Bi$_3$SbV$_4$O$_{16}$ (P2), +0.8% biaxial strain in the (100) plane by revM06 => computed band gap 4.87 eV
Te2SbAsCl2 (Cm) by PBEsol+D3(BJ) => computed band gap 0.66 eV